DFT results

With DFT (PBEsol), we obtain for CsCrSe$_2$ (R-3m, No. 166) a ΔH$_f$ of -0.75 eV/atom.
Calculations on a neutral Sc vacancy (V$_{\mathrm{Sc}}$) (8-fold site) in Sc$_4$BiAs$_2$ (P2$_1$/m, No. 11) (28-atom supercell) with DFT (PBEsol) yield a N(E) within ~0.4 eV of E$_F$ of 0.656 states/eV per atom.
Calculations on a neutral Mg-on-Pt antisite defect (Mg$_{\mathrm{Pt}}$) (next to 4 Mg and 5 Sc) in MgSc$_3$Pt$_2$ (Pmc2$_1$, No. 26) (24-atom supercell, referenced to the pure elements) with r2SCAN+D3(BJ) yield an E$_f$ of 3.52 eV.
Calculations on Sr$_2$CaInN (P4/mmm, No. 123) with HSE06 hybrid DFT yield a N(E) within ~0.4 eV of E$_F$ of 0.630 states/eV per atom.
Calculations on a (110)-oriented surface of Hf$_2$RuRh (P4/mmm, No. 123) (9.1-Å-thick slab) with HSE06 hybrid DFT yield a workfunction of 4.28 eV.
With DFT-LDA, we obtain for a neutral Hg-on-Na antisite defect (Hg$_{\mathrm{Na}}$) in Na$_2$HgBr$_4$ (Cmmm, No. 65) (28-atom supercell) a calculated width of the largest electronic gap close to E$_F$ of 1.498 eV and a calculated highest occupied to lowest unoccupied eigenvalue gap of 0.000 eV.
With HSE12s, we obtain for chalcopyrite cadmium tin phosphide (I-42d, No. 122) a calculated width of the largest electronic gap close to E$_F$ of 1.232 eV and a calculated highest occupied to lowest unoccupied eigenvalue gap of 1.232 eV. In experiments on it, the band gap is 1.16 eV (300 K, reflectance spectra).
With PET-OMAD-S (machine-learned potential), we obtain for Y$_3$Rh$_2$ZnAu$_2$ (Ama2, No. 40) a bulk modulus of 102 GPa.
Calculations on a (001)-oriented surface of WIr$_2$Al$_8$ (Immm, No. 71) (16.5-Å-thick slab) with HSE06 hybrid DFT yield a N(E) within ~0.2 eV of E$_F$ of 0.251 states/eV per atom.
Calculations on a (11-20)-oriented surface of KCrOsO$_6$ (P312, No. 149) (10.2-Å-thick slab) with r2SCAN meta-GGA (remark: not the ground state) yield a nearest-neighbor distance averaged over all atoms of 1.883 Å, a slab thickness between the outermost nuclei of 10.24 Å and a shortest interatomic distance d$_{min}$ of 1.560 Å.
With SG4, we obtain for a neutral Cu-on-Al antisite defect (Cu$_{\mathrm{Al}}$) (site 3 of 4) in CuAl$_7$ (P4/mmm, No. 123) (32-atom supercell) a N(E) within ~0.4 eV of E$_F$ of 0.374 states/eV per atom.
With r2SCAN meta-GGA, we obtain for Co substituting for Ti in rutile TiO2 (P42/mnm) (1 in 16) (remark: doubtful) a total magnetization of the cell of 5 μB and a max. atomic spin moment m$_s$ of 3.215 μB.
Calculations on a (0001)-oriented surface of PdAu$_{12}$In$_6$ (R-3, No. 148) (8.0-Å-thick slab) with r2SCAN meta-GGA yield a surface energy σ of 0.52 J m-2.
Calculations on Sr3LiPd3 (Cmcm) with DFT (PBEsol) yield a mean atomic volume of 24.4 Å^3/atom.
Calculations on an Au-for-Zn substitution (Au$_{\mathrm{Zn}}$) (site 4 of 4) in Zn$_4$STe$_3$ (P3m1, No. 156) (1 in every 16 substituted) with r2SCAN meta-GGA yield a substitutional energy of 1.50 eV.
With r2SCAN meta-GGA, we obtain for a (100)-oriented surface of V$_8$Ir (I4/mmm, No. 139) (8.9-Å-thick slab) a surface energy σ of 3.16 J m-2.
Calculations on RuNi$_4$Al$_5$ (P4/m, No. 83) with DFT (PBEsol) yield a ΔH$_f$ of -0.68 eV/atom.
With DFT-LDA, we obtain for neutral O at an interstitial site (O$_{\mathrm{i}}$) in bismuth selenide (R-3c, No. 167) (30-atom supercell) a calculated width of the largest electronic gap close to E$_F$ of 0.480 eV and a calculated highest occupied to lowest unoccupied eigenvalue gap of 0.480 eV. Experiment gives undoped Bi2Se3 (tetradymite type, R-3m) a band gap of 0.28 eV.
With PBEsol+DMFT, we obtain for an As-for-Si substitution (As$_{\mathrm{Si}}$) in Sc$_2$Fe$_3$Si (P6$_3$/mmc, No. 194) (1 in every 6 substituted) a largest persistent d-electron local moment in the paramagnet of 1.182 μB and a maximum instantaneous local moment of a d shell of 2.074 μB.
With r2SCAN meta-GGA, we obtain for the (110) surface of MgScCu2 (Fm-3m) (8.9 Å film) a nearest-neighbor distance averaged over all atoms of 2.643 Å, a slab thickness between the outermost nuclei of 6.895 Å and a shortest interatomic distance d$_{min}$ of 2.605 Å.
Calculations on a neutral Ta-on-Ru antisite (next to 2 Ta and 6 Ti) in Ti5TaRu6 (Immm) (24-atom cell, from the pure elements) with r2SCAN meta-GGA yield an E$_f$ of 1.67 eV.
With r2SCAN+D4, we obtain for In2Al2P3As (Fmm2) a calculated width of the largest electronic gap close to E$_F$ of 1.679 eV and a calculated highest occupied to lowest unoccupied eigenvalue gap of 1.679 eV.
With HSE06 hybrid DFT, we obtain for a Br-for-Cl substitution (Br$_{\mathrm{Cl}}$) in KLiPdCl$_6$ (P312, No. 149) (1 in every 36 substituted) a calculated width of the largest electronic gap close to E$_F$ of 2.596 eV and a calculated highest occupied to lowest unoccupied eigenvalue gap of 2.596 eV.
Calculations on the (11-20) surface of TaVB4 (P6/mmm) (7.6 Å film) with PET-OMat-S (machine-learned potential) yield a surface energy σ of 2.87 J m-2.